At the PBEsol on HSE06 geometries level, copper substituting for gallium in GaN (charge +1, spin 3/2, about C3v symmetry, nucleus: Ga with 4 N at 1.94 to 1.96 Å, 6.37 Å from the atom with the most spin, mean of 6 alike) (remark: the isotropic part lacks core polarization) shows a ⁶⁹Ga isotropic hyperfine coupling of -2.40 MHz and a dipolar hyperfine coupling T(⁶⁹Ga) (A∥ = A_iso + 2T) of 0.38 MHz.